lanthanum aluminum gallium oxide (LaAlGa2O6) [R3, No. 146] by AM05 -> electron effective mass m* 0.33 m_e
ScB4N5 [R3m, No. 160] by DFT-LDA -> electron effective mass m* 2.80 m_e